First-principles data

- AsSeCl (space group No. 12), two-dimensional crystal, N = 2 layers: EV93 valence band maximum below the vacuum level 5.59 eV
- Bi2Se3 (dibismuth triselenide) (space group No. 11), (100) face, 21.7 Å thick: r²SCAN+rVV10 valence band maximum below the vacuum level 5.83 eV